Computed values

crystal  space group  theory  result
Ti3ZnN  Cmcm  r²SCAN  average atomic basin volume of titanium from Bader analysis 11.5 Å3; average atomic basin volume of zinc from Bader analysis 21.5 Å3; average atomic basin volume of nitrogen from Bader analysis 11.6 Å3
orthorhombic BaTiTe3  C222_1  r2SCAN+rVV10  average atomic basin volume of barium from Bader analysis 29.4 Å3; average atomic basin volume of titanium from Bader analysis 10.9 Å3; average atomic basin volume of tellurium from Bader analysis 39.5 Å3
tetragonal LaPd4In8  I4/mmm  r²SCAN  average atomic basin volume of lanthanum from Bader analysis 23.7 Å3; average atomic basin volume of palladium from Bader analysis 19.8 Å3; average atomic basin volume of indium from Bader analysis 20.8 Å3
orthorhombic Zr2Ag3In3  Pmmm  r²SCAN  average atomic basin volume of zirconium from Bader analysis 16.3 Å3; average atomic basin volume of silver from Bader analysis 21.0 Å3; average atomic basin volume of indium from Bader analysis 22.5 Å3
YBi2  Pnma  r2SCAN+rVV10  average atomic basin volume of yttrium from Bader analysis 17.5 Å3; average atomic basin volume of bismuth from Bader analysis 36.0 Å3
tetragonal Y5ScAl4  P4/mmm  r²SCAN  average atomic basin volume of yttrium from Bader analysis 19.3 Å3; average atomic basin volume of scandium from Bader analysis 26.8 Å3; average atomic basin volume of aluminum from Bader analysis 30.2 Å3
monoclinic CuSbF5  C2/c  r2SCAN+U+rVV10  average atomic basin volume of copper from Bader analysis 9.3 Å3; average atomic basin volume of antimony from Bader analysis 18.5 Å3; average atomic basin volume of fluorine from Bader analysis 14.1 Å3
Ba3GdIrO6  R-3c  r²SCAN  average atomic basin volume of barium from Bader analysis 23.0 Å3; average atomic basin volume of gadolinium from Bader analysis 15.2 Å3; average atomic basin volume of iridium from Bader analysis 13.3 Å3; average atomic basin volume of oxygen from Bader analysis 13.7 Å3
cubic CaYAgSn  F-43m  r²SCAN  average atomic basin volume of calcium from Bader analysis 14.3 Å3; average atomic basin volume of yttrium from Bader analysis 18.2 Å3; average atomic basin volume of silver from Bader analysis 30.6 Å3; average atomic basin volume of tin from Bader analysis 39.5 Å3
U2N3  P-3m1  r²SCAN  average atomic basin volume of uranium from Bader analysis 16.2 Å3; average atomic basin volume of nitrogen from Bader analysis 12.0 Å3
NbAu4  I4/mmm  r²SCAN  average atomic basin volume of niobium from Bader analysis 14.0 Å3; average atomic basin volume of gold from Bader analysis 18.4 Å3
Cu6ZnAl2  C2/c  r²SCAN  average atomic basin volume of copper from Bader analysis 14.1 Å3; average atomic basin volume of zinc from Bader analysis 12.0 Å3; average atomic basin volume of aluminum from Bader analysis 7.3 Å3
KTl2GaF6  Fm-3m  r²SCAN  average atomic basin volume of potassium from Bader analysis 16.7 Å3; average atomic basin volume of thallium from Bader analysis 29.4 Å3; average atomic basin volume of gallium from Bader analysis 6.4 Å3; average atomic basin volume of fluorine from Bader analysis 14.5 Å3
monoclinic Zn(O2)F2  P2/c  r2SCAN+rVV10  average atomic basin volume of zinc from Bader analysis 8.8 Å3; average atomic basin volume of oxygen from Bader analysis 15.0 Å3; average atomic basin volume of fluorine from Bader analysis 14.0 Å3
monoclinic KHAs2O6  P2_1/c  r²SCAN  average atomic basin volume of potassium from Bader analysis 20.7 Å3; average atomic basin volume of hydrogen from Bader analysis 1.6 Å3; average atomic basin volume of arsenic from Bader analysis 6.8 Å3; average atomic basin volume of oxygen from Bader analysis 15.9 Å3
triclinic BaAg2Te2  P-1  r2SCAN+rVV10  average atomic basin volume of silver from Bader analysis 22.7 Å3; average atomic basin volume of barium from Bader analysis 28.8 Å3; average atomic basin volume of tellurium from Bader analysis 39.2 Å3
Zr2AlSi2  Immm  r²SCAN  average atomic basin volume of zirconium from Bader analysis 15.0 Å3; average atomic basin volume of aluminum from Bader analysis 10.6 Å3; average atomic basin volume of silicon from Bader analysis 22.6 Å3
cordylite-(Ce) NaBaCe2(CO3)4F  -  r2SCAN+U  average atomic basin volume of sodium from Bader analysis 8.0 Å3; average atomic basin volume of barium from Bader analysis 24.5 Å3; average atomic basin volume of cerium from Bader analysis 16.7 Å3; average atomic basin volume of carbon from Bader analysis 3.1 Å3; average atomic basin volume of oxygen from Bader analysis 13.8 Å3; average atomic basin volume of fluorine from Bader analysis 14.8 Å3
Y7AsS5  Cmcm  r²SCAN  average atomic basin volume of yttrium from Bader analysis 17.2 Å3; average atomic basin volume of arsenic from Bader analysis 35.4 Å3; average atomic basin volume of sulfur from Bader analysis 27.0 Å3
monoclinic CsCu3Zn2V2O10Cl  C2  r2SCAN+U  average atomic basin volume of cesium from Bader analysis 41.3 Å3; average atomic basin volume of copper from Bader analysis 10.7 Å3; average atomic basin volume of zinc from Bader analysis 10.2 Å3; average atomic basin volume of vanadium from Bader analysis 7.4 Å3; average atomic basin volume of oxygen from Bader analysis 15.3 Å3; average atomic basin volume of chlorine from Bader analysis 35.3 Å3
DyNi2Ge2  I4/mmm  r²SCAN  average atomic basin volume of dysprosium from Bader analysis 16.2 Å3; average atomic basin volume of nickel from Bader analysis 13.7 Å3; average atomic basin volume of germanium from Bader analysis 17.7 Å3
Zr2ON2  P1  r²SCAN  average atomic basin volume of zirconium from Bader analysis 10.9 Å3; average atomic basin volume of oxygen from Bader analysis 13.7 Å3; average atomic basin volume of nitrogen from Bader analysis 14.9 Å3
triclinic Sr16Ru15O48  P-1  r²SCAN  average atomic basin volume of strontium from Bader analysis 15.3 Å3; average atomic basin volume of ruthenium from Bader analysis 10.3 Å3; average atomic basin volume of oxygen from Bader analysis 11.9 Å3
tetragonal Y4CAsS2  I4/mmm  r²SCAN  average atomic basin volume of yttrium from Bader analysis 15.0 Å3; average atomic basin volume of carbon from Bader analysis 23.5 Å3; average atomic basin volume of arsenic from Bader analysis 31.8 Å3; average atomic basin volume of sulfur from Bader analysis 26.5 Å3